First-principles data

Formula  Case  Method  Remark  Barrier to migrate 10 Å from its lowest site [eV]
one excess Rb atom in organosilicate low-k dielectric (SiCOH) with 1/4 of bridges as CH2  charge +1, mean over cells  r²SCAN+rVV10 on r²SCAN geometries  not checked against measurements; the glass is a bond-switching model  1.31